First-principles data

- VPd2Pb (Fm-3m): revPBE (remark: not the ground state) density of states within about 0.2 eV of the Fermi level 1.030 states/eV per atom, mean Fermi velocity 2.907 10⁵ m/s, spin polarisation near the Fermi level 56.39 %, largest spin moment on one atom 2.488 μB